Simulation summary

We ran DFT-LDA on wurtzite Al0.75Sc0.25N with Zn on 2.08% of the cation sites and O on 2.08% of the anion sites (stress-free, one quasi-random Al35Sc12ZnN47O cell, single domain) (remark: not checked against measurements) and found that its stiffness coefficient C11 is 321 GPa, its stiffness coefficient C12 is 153 GPa, its stiffness coefficient C13 is 136 GPa, its stiffness coefficient C33 is 230 GPa and its stiffness coefficient C44 is 100 GPa. When polar orthorhombic (Pca21) ZrO2 with Si on 3.12% of the cation sites and uncompensated vacancies on 1.56% of the O sites (stress-free, one quasi-random Zr31SiO63 cell, uniform polarization reversal with the polar and spacer layers swapping roles) is calculated with HSE06 on r2SCAN+rVV10 geometries (remark: not checked against measurements), the activation barrier for ferroelectric switching is 34.4 meV per formula unit. When an As–C defect pair (As_{Si}–C_{i}) in 4H-SiC (4H polytype, charge -1, on the Si site with 4 C at 1.89 to 1.90 Å) is calculated with r²SCAN (remark: such values missed their lab check; the frozen core may make Si's shifts 10 to 20% too large), the Si 2p binding energy shift relative to defect-free bulk in the initial-state approximation (single atom 2.3 Å from the defect centre) is -0.61 eV, the Si 2p binding energy shift relative to defect-free bulk in the initial-state approximation (single atom 2.7 Å from the defect centre) is -0.60 eV, the Si 2p binding energy shift relative to defect-free bulk in the initial-state approximation (single atom 2.9 Å from the defect centre) is -0.68 eV, the Si 2p binding energy shift relative to defect-free bulk in the initial-state approximation (single atom 3.1 Å from the defect centre) is -0.68 eV, the Si 2p binding energy shift relative to defect-free bulk in the initial-state approximation (single atom 3.2 Å from the defect centre) is -0.47 eV and the Si 2p binding energy shift relative to defect-free bulk in the initial-state approximation (single atom 3.3 Å from the defect centre) is -0.48 eV. When the reaction CH3C(CH3)NCCH3* → CH3C(CH2)NCCH3* + H* on Al-terminated θ-CuAl2(001) is calculated with RPBE//rev-vdW-DF2, the activation energy from the adsorbed reactant is 1.14 eV. We ran r²SCAN on a Zn atom (bonded to 4 O; 3.25 Å from the defect) at interstitial H (charge -1; as H on metal; nearest metals Zn at 1.7 Å, Zn at 1.7 Å, Zn at 2.8 Å, Ga at 2.8 Å and Zn at 3.1 Å) in amorphous Ga-Zn mixed oxide with a molar Ga-to-Zn ratio of 1:2 (remark: such values missed their lab check; a learned potential made the glass; usually not the lowest form at this charge) and found that its ⁶⁷Zn NMR quadrupolar coupling parameter C_Q is 25.8 MHz and its asymmetry parameter of the nuclear quadrupole interaction is 0.56. When Cl substituting for Ni at the coincidence interface of Si-terminated NiSi2(111) with Ti-terminated TiN(111) (one solute atom per 0.88 nm², matched at 7:12 surface cells, rotated by 10.9°, TiN strained by -2.8% and -2.8%) is calculated with RPBE (remark: not checked against measurements; an idealized interface, with no sites tried inside the TiN; the solute relaxes over 1 Å off that site), the energy change on moving the solute from a substitutional site in bulk NiSi2 to the most stable segregation site is -2.78 eV. When W in place of one Si atom 4.5 Å below the Si-terminated hexagonal MoSi2(10-11) surface is calculated with BEEF-vdW on rescaled rev-vdW-DF2 geometries (remark: the same calculation in rev-vdW-DF2 missed its lab check on pure metals), the ΔE_sub (W from W(s), Si to Si(s)) is 2.51 eV. We ran r2SCAN + one-dimensional multiphonon theory with HSE06 coupling on Hf-site Y (YHf) in o-HfO2 in Pca21, #29 (net spin 1 μB at charge 0 and 0 μB at charge -1) (remark: the same atoms are lower as another defect; from an extrapolated curve; near or past the s-wave limit, so it only shows fast capture; such values missed their lab check badly, and real capture can be far faster) and found that its direct multiphonon hole capture cross-section at 300 K, charge state -1 is 2.5e-16 cm². We ran r2SCAN + SOC on BaCu2Sb2 in P4/nmm, #129 (r2SCAN structure) and found that its average Fermi velocity is 7.77 ×10⁵ m/s. We ran CCSD(T) with measured sublimation enthalpies and rev-vdW-DF2's formation energy of the solid on the reaction 3 Rh(C2H4)2Cp(g) + 8 SiH2I2(g) → Rh3Si4(s) + 3 CpH(g) + 4 SiI4(g) + 6 C2H4(g) + 13/2 H2(g) and found that its ΔH_rxn(298 K) is -5.29 eV. When an O atom (bonded to 3 In and 1 Ga; 2.38 Å from the defect) at interstitial H (charge +1; as a hydroxyl; nearest metals Zn at 2.4 Å, In at 2.6 Å, In at 2.7 Å, In at 2.8 Å and In at 2.8 Å) in a-InGaZnO4 (cooling rate 3 K/ps) is calculated with r²SCAN (remark: not checked against measurements; a learned potential made the glass; without the cell's charged background, about 0.2 eV higher per unit of positive charge; with the core hole its sign may differ), the initial-state contribution to the O 1s binding energy shift from the average over O atoms in the defect-free film is 0.36 eV and the initial-state contribution to the O 1s binding energy shift, referenced to the same atom with no defect present is -0.03 eV. We ran harmonic transition-state theory on rev-vdW-DF2 on CH2CH2CH2C* → CHCH2CH2C* + H* on Ir(211) (remark: this method missed its lab check on barriers) and found that its log10 of the forward rate constant in s⁻¹ at 200 °C is 11.2, its log10 of the forward rate constant in s⁻¹ at 300 °C is 11.5, its log10 of the forward rate constant in s⁻¹ at 400 °C is 11.7 and its base-10 logarithm of the per-site reverse rate constant in s⁻¹ at 300 °C and unit coverages is 7.1. When wurtzite AlN in which Zn replaces 18.8% of the cations and 6.25% of the N sites are left vacant for charge compensation (stress-free, one quasi-random Al39Zn9N45 cell, single domain) is calculated with r²SCAN (remark: not checked against measurements), the stiffness coefficient C11 is 320 GPa, the stiffness coefficient C12 is 120 GPa, the stiffness coefficient C13 is 98 GPa, the stiffness coefficient C33 is 305 GPa and the stiffness coefficient C44 is 94 GPa. When an isolated pair of neutral Mn and La atoms (lowest electronic state found, relative to the separate atoms) is calculated with scalar-relativistic Hartree-Fock (remark: not checked against measurements), the interatomic potential at 1.3 Å is 43.01 eV, the interatomic potential at 1.4 Å is 29.69 eV, the interatomic potential at 1.5 Å is 21.31 eV, the interatomic potential at 1.6 Å is 15.44 eV, the interatomic potential at 1.8 Å is 8.780 eV and the interatomic potential at 2 Å is 5.144 eV. We ran harmonic transition-state theory on RPBE//rev-vdW-DF2 on RuF2* dissociation to RuF* + F* over the Ru/Si-terminated CsCl-type RuSi(110) slab and found that its log10 of the forward rate constant in s⁻¹ at 200 °C is 11.2, its log10 of the forward rate constant in s⁻¹ at 300 °C is 11.5, its log10 of the forward rate constant in s⁻¹ at 400 °C is 11.8 and its base-10 logarithm of the per-site reverse rate constant in s⁻¹ at 300 °C and unit coverages is 1.8. We ran transition-state theory on r2SCAN-D4//PBE0-D3(BJ) on the gas-phase reaction Bi(OtBu)3 + HF → BiF(OtBu)2 + tBuOH (remark: not checked against measurements; the saddle lies below the separated products; the reactants first form a complex; the barrier from the reactants' complex may be much higher) and found that its log10 of the rate per molecule in s⁻¹ at a co-reactant partial pressure of 100 Pa and 300 °C is 6.7 and its log10 of the rate per molecule in s⁻¹ at a co-reactant partial pressure of 100 Pa and 400 °C is 6.0.